{"compound": "second transition state in the aqueous oxidation of the Si-Si bond of SiHF-Si on an edge of a ten-atom cage cut from silicon and capped with H, as on a (100) face (a cluster model of silicon) by peracetic acid", "system": "3 further explicit waters, etchant at 1 mol/L, multistep oxidation; at this point: Si-O forms, Si-Si breaks, O-O breaks and 2 H transfers", "method": "ωB97M-V/SMD//B3LYP-D4", "remark": "a structure keeps a stray imaginary mode", "bond order (Wiberg) of the Si–Si linkage to the departing fragment": 0.72, "intrinsic atomic orbital (IAO) charge on the Si center [e]": 0.90, "leaving Si atom charge (IAO) [e]": 0.03}
{"compound": "non-crystalline HfO2 with 6.7 surface OH groups per square nanometer", "system": "reaction O-H* + Hf(NMe2)4 → O-Hf(NMe2)3* + HNMe2 (Hf(NMe2)4 = tetrakis(dimethylamido)hafnium) at a full inhibitor layer of benzenethiol (bound by PhSH + OH* → C6H5S* + H2O; 4.2 per nm²), A = 1.19 nm² per cell", "method": "rev-vdW-DF2//r2SCAN+rVV10", "remark": "not checked against measurements; a surface atom is drawn up, over an unknown barrier; one patch of a glass that a learned potential made", "E(adsorbed products) − E(separated reactants) [eV]": 1.64}
{"compound": "hydroxylated monoclinic ZrO2(-111) with 4.5 bridging OH nm⁻²", "system": "full inhibitor layer of pyridine (bound by pyridine → pyridine*), 3.8 molecules per nm² in a 1.33 nm² surface cell", "method": "ωB97M-V//r2SCAN+rVV10", "remark": "r2SCAN+rVV10 missed its lab check on layers' densities and losses; this layer may not form", "reaction energy per molecule, averaged over the layer [eV]": -1.27, "reaction energy of putting back the most weakly held molecule [eV]": -1.18}
{"compound": "ionizing collision of an electron with a free BF2Cl molecule producing BF2 + Cl⁺ + 2e", "method": "CCSD(T)//ωB97X-D3(BJ)", "remark": "not checked against measurements", "0 K thermochemical threshold energy [eV]": 18.11}
{"compound": "InGaZnO4 in a low-density amorphous state at 4.75 g/cm³", "system": "O atom (bonded to 1 In and 3 Ga; to 1 In and 2 Ga without the defect; 2.81 Å from the defect) at an O vacancy holding one H (charge -1; as H on metal; the missing O was bonded to 2 In, 1 Ga and 1 Zn; nearest metals Zn at 2.1 Å, Ga at 2.2 Å, In at 2.6 Å, Ga at 3.2 Å and In at 3.2 Å)", "method": "HSE06 on r2SCAN geometries", "remark": "such values missed their lab check; a learned potential made the glass; it may ionize in a larger cell; metals trap two of the electrons, and in HSE06 such forms are almost never as stable as charge +1; includes a lasting rearrangement of the glass", "C_Q(¹⁷O) [MHz]": 2.69}
{"compound": "W(110) surface with a 1/2 ML (2×1) oxygen overlayer in threefold sites", "system": "surface W atom (bonded to O and 10 W; 1.2 Å below the surface's top heavy atom; one of 8 alike)", "method": "RPBE ΔSCF on r2SCAN+rVV10 geometries", "remark": "its lab check passed, but had no case like this", "binding energy Eb of the tungsten 4f7/2 level with respect to the Fermi energy after calibration to one experimental line [eV]": 31.47, "W 4f7/2 binding energy shift relative to the substrate peak [eV]": 0.08}
{"compound": "1T-PtS2 monolayer, free-standing, with one top-side S point vacancy and one Ru atom", "method": "HSE06+rVV10 on r2SCAN+rVV10 geometries", "remark": "not checked against measurements; from below, a trap on the path costs more to leave; assumes that the spin changes freely", "through-layer migration barrier for an atom landing on the upper face, relative to its landing site [eV]": 2.65, "bottom-to-top penetration barrier (Eb) from the as-landed adsorbed state [eV]": 1.64}
{"compound": "the third intermediate in the aqueous cleavage of the Hf-O bond of Hf(OH)3-OHf(OH)3 (a cluster model of HfO2) by HF2⁻", "system": "no further explicit waters, etchant at 1 mol/L, a path on which the metal first binds the new group; at this point: with the bond whole and a new group other than water on the metal", "method": "B3LYP-D4/C-PCM", "remark": "a structure keeps a stray imaginary mode", "length of the Hf–O bond to the leaving group [Å]": 2.164}
{"compound": "symmetric (301)[010] tilt boundary of a β-Sn bicrystal", "method": "RPBE", "remark": "the same calculation in r2SCAN missed its lab check; may depend on the cell's size; sensitive to the k-points", "specific grain boundary energy [J m-2]": 0.061}
{"compound": "wurtzite GaN", "space_group": "P63mc", "system": "vacancy of Ga, charge -2, spin 1/2, about Cs symmetry, nucleus: Ga with 4 N at 1.92 to 1.95 Å, 1.93 Å from the atom with the most spin", "method": "hybrid DFT (HSE06)", "remark": "the isotropic part lacks core polarization", "⁶⁹Ga isotropic hyperfine coupling [MHz]": -97.3, "b(⁶⁹Ga) (axial hf term, A∥ = a + 2b) [MHz]": 3.22}
{"compound": "Si(100)-(2×1), with one F on each dimer atom", "system": "etch step (*Si)SiF3 → *SiF + SiF2(g) (SiF2 leaving; once the site has reacted with 2 F2), 1.18 nm² cell", "method": "ωB97M-V//r2SCAN+rVV10", "remark": "r2SCAN+rVV10 missed its lab check on desorption", "overall reaction energy to the desorbed products [eV]": 2.17, "desorption energy of the gaseous reaction product [eV]": 0.28}
{"compound": "C54-titanium disilicide", "system": "Pt substitutional on Ti (Pt_Ti)", "method": "DFT (PBEsol)", "remark": "not checked against measurements", "P_min, lowest principal value of the elastic dipole tensor Pij (P > 0 for expansion) [eV]": -3.4, "intermediate eigenvalue of the elastic dipole tensor (positive for lattice expansion) [eV]": -2.0, "maximum eigenvalue of the elastic dipole tensor Pij (positive = expansive) [eV]": 0.6}
{"compound": "α-cristobalite SiO2(101) with a single-silanol density of 4.9 nm⁻²", "system": "gain peak (mostly the O-H stretch of OH bonded to Hf and Si) in the infrared difference spectrum (after less before, reacting groups only, field normal to the surface, 20 cm-1 line width) of the step O-HfCl3* + H2O → O-HfCl2(OH)* + HCl (earlier: HfCl4 binds at O-H and loses Cl as HCl), in-plane cell area of 1.6 nm²", "method": "r2SCAN+rVV10", "remark": "such values missed their lab check in r2SCAN+rVV10; the product may have lower forms", "harmonic normal-mode frequency [cm^-1]": 3700}
{"compound": "(2×1)-reconstructed Si0.5Ge0.5(100) with each dimer atom capped by one Cl", "system": "reaction Cl* + SiHCl3 → H* + SiCl4, A = 1.22 nm² per cell", "method": "HSE06-D3(BJ)//r2SCAN+rVV10", "remark": "not checked against measurements; one random arrangement of the alloy", "E(adsorbed products) − E(separated reactants) [eV]": -0.59, "reaction energy including product desorption, relative to the separated reactants [eV]": -0.15, "reaction energy for desorption of the gaseous product [eV]": 0.44}
{"compound": "atomic F adsorbate on the TaSi2(10-12) surface with Si termination", "method": "detailed balance with unit sticking on r2SCAN+rVV10//rev-vdW-DF2", "remark": "the same calculation in rev-vdW-DF2 missed its lab check on binding energies", "log10 of the thermal desorption rate constant k_des in s⁻¹ at 200 °C": -37.5, "log10 of the thermal desorption rate constant k_des in s⁻¹ at 300 °C": -28.4, "log10 of the thermal desorption rate constant k_des in s⁻¹ at 400 °C": -22.0}
{"compound": "F2 adsorbed on the hydroxylated (110) surface of rutile SnO2 carrying 4.7 terminal and 4.7 bridging OH per nm²", "system": "coverage 0.78 per nm², reacted: split into OHF (with OH from the surface, unbound) and F (on Sn), 1 F-F bond opened", "method": "ωB97M-V//r2SCAN+rVV10", "remark": "not checked against measurements; depends on the slab's thickness; other products may be lower", "reaction energy for chemisorption from the gas, with reaction at the surface (negative = exothermic) [eV]": -2.08}
{"compound": "non-crystalline Al2O3 with 7.2 surface OH groups per square nanometer", "system": "isopropoxodimethylaluminium adsorbed on a full inhibitor layer of bis(dimethylamino)dimethylsilane (bound by SiMe2(NMe2)2 + H* → SiC4H12N* + C2H7N; 1.8 per nm²), cell footprint 1.11 nm², gas pressure set to 10 Pa", "method": "transition-state theory on ωB97M-V//r2SCAN+rVV10", "remark": "not checked against measurements; one patch of a glass that a learned potential made; the slab has a lower form; with estimated vibrations", "log10 of the equilibrium fractional coverage by the intact molecule at 250 °C, ignoring reactions": 0.0}
{"compound": "regular indium–oxygen bond near the interface of amorphous SiO2 deposited on amorphous InGaZnO4 (model 2)", "system": "0.2 Å into the amorphous SiO2 from interface 2, total charge 0, reaction: In-O + H2O → In-OH + H-O", "method": "r2SCAN + transition-state theory with a kT/h prefactor", "remark": "one path at one site in one model; the bonds that change differ from those named; not checked against measurements", "common logarithm of the zero-point-corrected back-reaction rate in s⁻¹ at 125 °C": 6.5, "common logarithm of the zero-point-corrected back-reaction rate in s⁻¹ at 400 °C": 9.4}
{"compound": "elementary step H2* → 2H* on Mo(321) in the presence of 5.4 SiCl* per nm²", "system": "in-plane cell area 1.11 nm²", "method": "RPBE//rev-vdW-DF2", "remark": "an adsorbed state may be short-lived; it may split as it lands; the layer is metastable", "intrinsic activation energy of the surface step, from the adsorbed reactant [eV]": 0.19}
{"compound": "gas-phase reaction MoOF4 + SiF(OSiH3)3 → Mo(OSi(OSiH3)3)F5", "system": "second reactant: a molecular model of a fluoride; surface modeled: silica", "method": "ωB97M-V//ωB97X-D3(BJ) (ωB97X-V for some structures)", "remark": "not checked against measurements", "enthalpy of activation at 298 K (singlet pathway, from separated reactants) [kJ mol⁻¹]": 117.4}
{"compound": "S_Ru substitutional defect at the RuAl(110)/Ti(0001) coincidence-lattice interface", "system": "preferred site, one solute per 1.26 nm², interface cell of 10:18 surface cells, relative rotation 5.3°, strain applied to Ti -2.2% and -4.2%", "method": "DFT (r2SCAN)", "remark": "an idealized interface, with no sites tried inside the Ti", "smallest S-Ti spacing around the S solute [Å]": 2.32, "smallest S-Ru spacing around the S solute [Å]": 2.33, "smallest S-Al spacing around the S solute [Å]": 2.44, "magnetic moment of the S solute (Hirshfeld) [μB]": 0.00, "Voronoi volume VV of solute S [Å³]": 14.4}
{"compound": "aqueous [Au(NH3)2]⁺", "system": "linear, singlet", "method": "B3LYP-D4/C-PCM with 12 explicit outer waters", "mean coordination bond length ⟨Au–NH3⟩ [Å]": 2.060, "count of donated hydrogen bonds to outer-sphere water": 4, "number of solute–outer water hydrogen bonds with the solute as acceptor": 0.00}
{"compound": "Al2Lu", "space_group": "Fd-3m, #227", "method": "RPBE + defect scattering theory", "remark": "not checked against measurements; this defect holds the excess only below a site fraction of about 1e-11 at 400 °C", "Δρ0 per at.% excess Lu, Al-vacancy-compensated, dilute limit [μΩ-cm]": 69.9}
{"compound": "MoOBr2/β-Mo2N(001) (mixed Mo/N termination)", "method": "optB88-vdW//rev-vdW-DF2", "remark": "the same calculation in rev-vdW-DF2 missed its lab check; some starts fell apart, so it may be short-lived", "adsorbate binding energy (negative = attractive) [eV]": -4.83, "formation energy ΔEf with respect to solid molybdenum and gaseous HBr, H2O and H2 [eV]": -4.21}